Simulation summary

| Crystal | Space group | Case | Method | Mean interatomic distance between tantalum and its 3 nearest neighbouring atoms [angstrom] | Mean interatomic distance between niobium and its 3 nearest neighbouring atoms [angstrom] |
|---|---|---|---|---|---|
| TaNbTiCN2 | Pm | 1/1 superlattice | DFT-r2SCAN | 2.144 | 2.075 |